First-principles data

compound, space group, case, method, remark, A(¹¹⁹Sn) principal value (smallest in magnitude) [MHz], A(¹¹⁹Sn) principal value (middle in magnitude) [MHz], principal ¹¹⁹Sn hyperfine coupling constant of largest magnitude [MHz]
rutile stannic oxide, "P4₂/mnm, tetragonal", "Ta_Sn-v_Sn, charge -2, spin 1/2, about C1 symmetry, nucleus: Sn with 6 O at 2.05 to 2.08 Å, 3.98 Å from the atom with the most spin", HSE06, the isotropic part lacks core polarization, 20.9, 21.6, 21.8